{"formula": "MnGaGe", "sg": "P4/nmm", "case": "point defect Rh_Mn, 1 out of 8", "xc": "r2SCAN", "remark": "doubtful: it includes the strain energy of another functional's geometry", "energy of substitution [eV]": -0.6}
{"formula": "CaPt4Ag", "sg": "F-43m", "case": "point defect In_Ag, 1 out of 8", "xc": "PBEsol", "energy of substitution [eV]": -0.9}